First-principles data

At the binary-encounter-Bethe (BEB) theory on G0W0 levels//ωB97X-D3(BJ) level, gaseous V(OMe) (name: methoxovanadium) (remark: not checked against measurements) shows a peak electron-impact TICS of 10.1 Å² and an electron energy at the ionization cross section maximum of 76 eV.
According to binary-encounter-Bethe (BEB) theory on G0W0 levels//ωB97X-D3(BJ), gaseous HfCp2(NH2)2 (name: diamidobis(cyclopentadienyl)hafnium) (remark: not checked against measurements) has a peak electron-impact TICS of 35.7 Å² and an electron energy at the ionization cross section maximum of 70 eV.
According to binary-encounter-Bethe (BEB) theory on Hartree-Fock orbitals with an ωB97M-V threshold, gaseous CdF (name: cadmium monofluoride) (remark: this method missed its lab check) has a peak electron-impact TICS of 5.16 Å².
According to binary-encounter-Bethe (BEB) theory on G0W0 levels//ωB97X-D3(BJ), gaseous SnF3Br (name: bromotrifluorotin) (remark: this method missed its lab check) has a peak electron-impact TICS of 9.89 Å².
According to binary-encounter-Bethe (BEB) theory on G0W0 levels//ωB97X-D3(BJ), gaseous W(C6H6)2 (name: bis(benzene)tungsten) (remark: not checked against measurements) has a peak electron-impact TICS of 40.5 Å² and an electron energy at the ionization cross section maximum of 64 eV.
According to binary-encounter-Bethe (BEB) theory on Hartree-Fock orbitals with an ωB97M-V threshold, gaseous TeCl(OMe) (name: chloro(methoxo)tellurium) (remark: this method missed its lab check) has a peak electron-impact TICS of 11.9 Å².
At the binary-encounter-Bethe (BEB) theory on G0W0 levels//ωB97X-D3(BJ) level, gaseous SiCl3(NEt2) (name: trichloro(diethylamino)silane) (remark: this method missed its lab check) shows a peak electron-impact TICS of 26.5 Å².
At the binary-encounter-Bethe (BEB) theory on G0W0 levels//ωB97X-D3(BJ) level, gaseous RuI2(CO)2 (name: dicarbonyldiiodoruthenium) (remark: not checked against measurements) shows a peak electron-impact TICS of 22.0 Å² and an electron energy at the ionization cross section maximum of 66 eV.
At the binary-encounter-Bethe (BEB) theory on G0W0 levels//ωB97X-D3(BJ) level, gaseous RuH2Cl (name: chlorodihydridoruthenium) (remark: not checked against measurements; a species has a lower, rearranged form) shows a peak electron-impact TICS of 11.2 Å² and an electron energy at the ionization cross section maximum of 68 eV.
According to binary-encounter-Bethe (BEB) theory on G0W0 levels//ωB97X-D3(BJ), gaseous Ru(acac)3 (name: tris(acetylacetonato)ruthenium) (remark: not checked against measurements) has a peak electron-impact TICS of 56.6 Å² and an electron energy at the ionization cross section maximum of 78 eV.
According to binary-encounter-Bethe (BEB) theory on G0W0 levels//ωB97X-D3(BJ), gaseous GaCp3 (name: tris(cyclopentadienyl)gallium) (remark: this method missed its lab check) has a peak electron-impact TICS of 40.4 Å².
At the binary-encounter-Bethe (BEB) theory on G0W0 levels//ωB97X-D3(BJ) level, gaseous ZnH(NEtMe) (name: (ethylmethylamido)hydridozinc) (remark: this method missed its lab check) shows a peak electron-impact TICS of 14.7 Å².
At the binary-encounter-Bethe (BEB) theory on Hartree-Fock orbitals with an ωB97M-V threshold level, gaseous PH2(hmds) (name: (bis(trimethylsilyl)amino)phosphine) (remark: this method missed its lab check) shows a peak electron-impact TICS of 29.3 Å².
According to binary-encounter-Bethe (BEB) theory on Hartree-Fock orbitals with an ωB97M-V threshold, gaseous SiF3(OtBu) (name: (tert-butoxy)trifluorosilane) (remark: this method missed its lab check) has a peak electron-impact TICS of 15.5 Å².
At the binary-encounter-Bethe (BEB) theory on G0W0 levels//ωB97X-D3(BJ) level, gaseous Ga(OSiH3) (name: (siloxo)gallium) (remark: this method missed its lab check) shows a peak electron-impact TICS of 9.19 Å².
According to binary-encounter-Bethe (BEB) theory on G0W0 levels//ωB97X-D3(BJ), gaseous As(O)H2 (name: dihydridooxoarsenic) (remark: this method missed its lab check) has a peak electron-impact TICS of 6.17 Å².
According to binary-encounter-Bethe (BEB) theory on G0W0 levels//ωB97X-D3(BJ), gaseous Ta(O)Me2 (name: dimethyloxotantalum) (remark: not checked against measurements) has a peak electron-impact TICS of 13.5 Å² and an electron energy at the ionization cross section maximum of 72 eV.
At the binary-encounter-Bethe (BEB) theory on G0W0 levels//ωB97X-D3(BJ) level, gaseous NbCl5(AsH3) (name: (arsine)pentachloroniobium) (remark: not checked against measurements) shows a peak electron-impact TICS of 27.4 Å² and an electron energy at the ionization cross section maximum of 66 eV.
At the binary-encounter-Bethe (BEB) theory on Hartree-Fock orbitals with an ωB97M-V threshold level, gaseous SnH2(tBu) (name: (tert-butyl)dihydridotin) (remark: this method missed its lab check) shows a peak electron-impact TICS of 15.6 Å².
At the binary-encounter-Bethe (BEB) theory on Hartree-Fock orbitals with an ωB97M-V threshold level, gaseous In(SH)3 (name: tris(sulfanyl)indium) (remark: this method missed its lab check) shows a peak electron-impact TICS of 15.4 Å².
According to binary-encounter-Bethe (BEB) theory on Hartree-Fock orbitals with an ωB97M-V threshold, gaseous NiH(iPr-amd) (name: (N,N'-diisopropylacetamidinato)hydridonickel) (remark: not checked against measurements; its ionization threshold is unsure) has a peak electron-impact TICS of 26.7 Å² and an electron energy at the ionization cross section maximum of 80 eV.
According to binary-encounter-Bethe (BEB) theory on G0W0 levels//ωB97X-D3(BJ), gaseous MoF5(NCO) (name: pentafluoro(isocyanato)molybdenum) (remark: not checked against measurements) has a peak electron-impact TICS of 14.2 Å² and an electron energy at the ionization cross section maximum of 110 eV.
According to binary-encounter-Bethe (BEB) theory on Hartree-Fock orbitals with an ωB97M-V threshold, gaseous GeH2Me2 (name: dimethylgermane) (remark: this method missed its lab check) has a peak electron-impact TICS of 10.1 Å².
At the binary-encounter-Bethe (BEB) theory on Hartree-Fock orbitals with an ωB97M-V threshold level, gaseous ScH(iPr)2 (name: hydridodiisopropylscandium) (remark: not checked against measurements) shows a peak electron-impact TICS of 21.0 Å² and an electron energy at the ionization cross section maximum of 70 eV.